{"compound": "diffusion of the pair of substitutional S and a vacancy on Ti sites along the (011) twin boundary in C54 TiSi2", "system": "lattice parameters labelled so that a < b < c", "method": "r²SCAN", "remark": "not checked against measurements; the defect's lowest form includes an antisite, and might come apart", "E_seg relative to the same defect in bulk TiSi₂ (negative = bound) [eV]": -0.94}